We ran PBE on CsRu2P2 (space group I4/mmm) and found that its density ρ is 5.65 g cm⁻³, its cohesion energy is 4.88 eV atom⁻¹ and its electronic DOS g(EF) is 0.50 per eV per atom. We ran r²SCAN+rVV10 on monoclinic Au₄Ag₃Pd₂ (space group Cm) and found that its density ρ is 14.81 g cm⁻³, its energy above the convex hull of competing phases is 30 meV per atom, its cohesion energy is 3.82 eV atom⁻¹ and its electronic DOS g(EF) is 0.29 per eV per atom. When orthorhombic VCrLiO₄ (space group Imma) is calculated with r²SCAN+U, the density ρ is 4.09 g cm⁻³ and the energy above the convex hull of competing phases is 23 meV per atom. When Sr2ThC6 (space group C2/c) is calculated with r²SCAN+rVV10, the density ρ is 4.96 g cm⁻³, the energy above the convex hull of competing phases is 20 meV per atom, the cohesion energy is 6.49 eV atom⁻¹ and the electronic DOS g(EF) is 0.17 per eV per atom. We ran r2SCAN on Li3VO4 (space group Pmn21) and found that its density ρ is 2.69 g cm⁻³, its energy above the convex hull of competing phases is -154 meV per atom and its cohesion energy is 5.15 eV atom⁻¹. We ran r2SCAN on cubic U₃PbRb₄O₁₂ (space group Im3̄m) and found that its density ρ is 7.12 g cm⁻³, its energy above the convex hull of competing phases is -7 meV per atom and its cohesion energy is 5.63 eV atom⁻¹. When orthorhombic CuBa (space group Cmcm) is calculated with r2SCAN, the density ρ is 4.71 g cm⁻³, the energy above the convex hull of competing phases is 52 meV per atom, the cohesion energy is 2.95 eV atom⁻¹ and the electronic DOS g(EF) is 0.69 per eV per atom. When trigonal CuPtCo₂ (space group P3̄m1) is calculated with r2SCAN, the density ρ is 12.81 g cm⁻³, the energy above the convex hull of competing phases is 25 meV per atom, the cohesion energy is 4.86 eV atom⁻¹ and the electronic DOS g(EF) is 0.57 per eV per atom. When YPdAs (space group P4/nmm) is calculated with r²SCAN+rVV10, the density ρ is 7.68 g cm⁻³, the energy above the convex hull of competing phases is 64 meV per atom, the cohesion energy is 5.21 eV atom⁻¹ and the electronic DOS g(EF) is 0.05 per eV per atom. When rhombohedral TaScC₂ (space group R3̄m) is calculated with r2SCAN, the density ρ is 8.87 g cm⁻³, the energy above the convex hull of competing phases is -38 meV per atom, the cohesion energy is 7.63 eV atom⁻¹ and the electronic DOS g(EF) is 0.12 per eV per atom. We ran r2SCAN on rhombohedral Ni₃Mg₂P (space group R3̄m) and found that its density ρ is 5.61 g cm⁻³, its energy above the convex hull of competing phases is -44 meV per atom, its cohesion energy is 3.94 eV atom⁻¹ and its electronic DOS g(EF) is 0.53 per eV per atom. When BaSrSi2O6 (space group P21) is calculated with r2SCAN, the density ρ is 4.14 g cm⁻³, the energy above the convex hull of competing phases is 30 meV per atom and the cohesion energy is 6.25 eV atom⁻¹. We ran r2SCAN on pyrochlore Ta₂Hg₂O₇ and found that its density ρ is 10.09 g cm⁻³, its energy above the convex hull of competing phases is -23 meV per atom and its cohesion energy is 5.49 eV atom⁻¹. When rhombohedral AlLuO₃ (space group R3c) is calculated with r2SCAN, the density ρ is 8.30 g cm⁻³, the energy above the convex hull of competing phases is 60 meV per atom and the cohesion energy is 6.85 eV atom⁻¹. In experiments on AlLuO3 (perovskite, Pnma), the density is 8.34 g/cm³ (single crystal). When TiCl2F2 (space group I4/mmm) is calculated with r²SCAN+rVV10, the density ρ is 2.51 g cm⁻³, the energy above the convex hull of competing phases is 34 meV per atom and the cohesion energy is 4.60 eV atom⁻¹. We ran r2SCAN on delafossite ScCuO₂ (space group R3̄m) and found that its density ρ is 4.59 g cm⁻³, its energy above the convex hull of competing phases is 12 meV per atom and its cohesion energy is 5.99 eV atom⁻¹. We ran PBE on orthorhombic In₅Y₃ (space group Cmcm) and found that its density ρ is 6.68 g cm⁻³, its energy above the convex hull of competing phases is -22 meV per atom, its cohesion energy is 3.52 eV atom⁻¹ and its electronic DOS g(EF) is 0.54 per eV per atom. We ran PBE on hexagonal BiNiLa (space group P6₃/mmc) and found that its density ρ is 8.90 g cm⁻³, its energy above the convex hull of competing phases is 88 meV per atom, its cohesion energy is 4.46 eV atom⁻¹ and its electronic DOS g(EF) is 0.33 per eV per atom. When corundum (Al₂O₃) is calculated with r2SCAN, the density ρ is 3.99 g cm⁻³ and the cohesion energy is 6.45 eV atom⁻¹. As measured, Al2O3 (R-3c) has a density of 4 g/cm³ (corundum, 298 K) and a cohesive energy of 6.38 eV per atom (rhombohedral, atomization enthalpy at 298 K, thermochemical cycle). When triclinic MoNa₄O₅ (space group P1̄) is calculated with r2SCAN, the density ρ is 3.74 g cm⁻³, the energy above the convex hull of competing phases is -88 meV per atom and the cohesion energy is 4.48 eV atom⁻¹. We ran r²SCAN+rVV10 on KTaN2 (space group I-42d) and found that its density ρ is 5.70 g cm⁻³ and its cohesion energy is 5.84 eV atom⁻¹. When TbCuSb2 (space group P4/nmm) is calculated with r2SCAN, the density ρ is 8.46 g cm⁻³, the energy above the convex hull of competing phases is -2 meV per atom and the electronic DOS g(EF) is 0.30 per eV per atom. When tetragonal Al₈Cu₄Zr (space group I4/mmm) is calculated with r2SCAN, the density ρ is 4.96 g cm⁻³, the cohesion energy is 4.14 eV atom⁻¹ and the electronic DOS g(EF) is 0.27 per eV per atom. When trigonal Sn₃Ir₂RhTh₃ (space group P3m1) is calculated with r2SCAN, the density ρ is 11.16 g cm⁻³, the energy above the convex hull of competing phases is 146 meV per atom, the cohesion energy is 6.06 eV atom⁻¹ and the electronic DOS g(EF) is 1.84 per eV per atom. When Zr2Ru3Sb2 (space group R3m) is calculated with r²SCAN+rVV10, the density ρ is 9.48 g cm⁻³ and the cohesion energy is 6.05 eV atom⁻¹. When rhombohedral Al₃Pt₄Ge (space group R3) is calculated with r2SCAN, the density ρ is 13.12 g cm⁻³, the energy above the convex hull of competing phases is 82 meV per atom, the cohesion energy is 5.54 eV atom⁻¹ and the electronic DOS g(EF) is 0.24 per eV per atom. When PtZn (space group Pm-3m) is calculated with r2SCAN, the density ρ is 15.30 g cm⁻³, the cohesion energy is 4.15 eV atom⁻¹ and the electronic DOS g(EF) is 0.463 per eV per atom. We ran PBEsol on orthorhombic Pd₂BaSi (space group Pmmn) and found that its density ρ is 7.07 g cm⁻³ and its electronic DOS g(EF) is 0.39 per eV per atom. When orthorhombic Th₂CrN₃ (space group Immm) is calculated with r²SCAN+rVV10, the density ρ is 10.63 g cm⁻³, the energy above the convex hull of competing phases is -98 meV per atom, the cohesion energy is 6.82 eV atom⁻¹ and the electronic DOS g(EF) is 0.12 per eV per atom. In the lab, it shows a density of 10.623 g/cm³ (U2CrN3 type, X-ray density). We ran r2SCAN on orthorhombic BaRaH₄ (space group Pmc2₁) and found that its density ρ is 5.20 g cm⁻³, its energy above the convex hull of competing phases is 2 meV per atom and its cohesion energy is 2.72 eV atom⁻¹. When Cs2HfF6 (space group P-3m1) is calculated with r²SCAN+rVV10, the density ρ is 5.48 g cm⁻³, the energy above the convex hull of competing phases is -40 meV per atom and the cohesion energy is 5.27 eV atom⁻¹. When tetragonal Pd₂SrGe₂ (space group I4/mmm) is calculated with r²SCAN+rVV10, the density ρ is 7.56 g cm⁻³, the energy above the convex hull of competing phases is -33 meV per atom, the cohesion energy is 4.53 eV atom⁻¹ and the electronic DOS g(EF) is 0.54 per eV per atom.